trigonal La4PtO5 in P-3m1, #164 / r2SCAN / shear modulus μ: 39 GPa / modulus of elasticity: 106 GPa